compound; space group; case; method; result
Al2PbGeI2; No. 156; -; LDA (VWN); density of states within about 0.2 eV of the Fermi level 0.296 states/eV per atom
CdI2-type platinum diselenide; -; -; PBE+D3(BJ); "density of states within about 0.2 eV of the Fermi level 0.239 states/eV per atom; mean Fermi velocity 4.747 10⁵ m/s"
Cu3Se2; No. 113; (100) face, 12.5 Å film; PBEsol; density of states within about 0.2 eV of the Fermi level 0.688 states/eV per atom
PdNi3Si4; No. 11; (010) face, 3.4 Å film; PBE; density of states within about 0.2 eV of the Fermi level 0.619 states/eV per atom